DFT results

We ran LDA+U on orthorhombic CrNa4SO8 (#38) and found that its volume per atom is 12 A^3/atom.